compound & symmetry & case & functional & remark & result & observed \\
\hline
TiO$_{2}$ (titanium dioxide) & Pca2$_{1}$, orthorhombic & at the lattice parameters of ZrO$_{2}$ & DFT (PBE) & - & total (electronic + ionic) dielectric constant 65.0 & unstrained TiO2 (rutile, P42/mnm): static permittivity = 173 (single crystal, along the principal crystal axis) \\
alpha-titanium & - & (0001) in-plane biaxial strain of +2.4% & MEAM (force field) & without LO-TO splitting & highest Γ-point phonon frequency 254 cm^-1 & - \\
SnSi$_{4}$C$_{2}$Ge$_{3}$ & Cm, monoclinic & (001) in-plane biaxial strain of +2% & DFT (r2SCAN) & - & average volume per atom 18.0 A^3/atom & - \\
galena (PbS) & Fm-3m & - & DFT (PBEsol) & - & Poisson's ratio (Hill) 0.262; polycrystalline longitudinal sound velocity 3.714 km s⁻¹; transverse acoustic velocity v$_{T}$ in polycrystalline form 2.110 km s⁻¹; Θ$_{D}$ (elastic) 235.3 K & Poisson's ratio = 0.28 (galena, isotropic mean value for mineral), longitudinal speed of sound = 3450 m/s (300 K, ultrasonic pulse-echo), transverse speed of sound = 1900 m/s (300 K, ultrasonic pulse-echo), Debye temperature = 229 K (from elastic constants) \\
h-boron nitride & P6$_{3}$/mmc, hexagonal & 2 GPa & HSE06@PBE & - & calculated band-gap energy 4.54 eV & BN (hexagonal, P63/mmc) at ambient pressure: band gap = 6.4 eV (approximate) \\
Pt$_{2}$GeSi & Pm, monoclinic & - & DFT (PBE) & doubtful: it includes the strain energy of another functional's geometry & E$_{form}$ -0.56 eV/atom & - \\
Ti$_{3}$VO$_{8}$ & P-4m2, tetragonal & uniaxial [001] strain of +1.6% & rSCAN & doubtful & electronic DOS in a window of about ±0.4 eV centered on the Fermi energy 0.226 states/eV per atom; spin polarisation of the electronic states near the Fermi level 98.98 % & - \\
Nb$_{4}$VN$_{5}$ & I4/mmm, tetragonal & (100) in-plane biaxial strain of +3%, no out-of-plane cell relaxation & DFT (PBEsol) & - & average nearest-neighbor distance 2.167 angstrom; minimum first-shell distance around Nb 2.199 angstrom; d$_{max}$ from Nb to its first coordination shell 2.345 angstrom & - \\
alpha-cadmium sulfate & Pmn2$_{1}$, orthorhombic & (001) in-plane biaxial strain of +3%, no out-of-plane cell relaxation & DFT (PBE) & - & ΔE vs. the undeformed cell 9.784 meV atom⁻¹; average in-plane normal stress (+ tensile, − compressive) 3.670 GPa & - \\
BaAl$_{2}$ZrO$_{6}$ & P4/mmm, tetragonal & - & HSE06@PBE & - & calculated band-gap energy 3.55 eV & - \\
BaSrHfSnO6 & Pmmm & +1.6% uniaxial strain along [010] & DFT (LDA) & doubtful & harmonic mean of the directional hole effective masses 1.138 m_0 & - \\
TiNbCo$_{4}$ & F-43m, cubic & - & DFT (LDA) & doubtful: it includes the strain energy of another functional's geometry & E$_{form}$ -0.33 eV/atom & - \\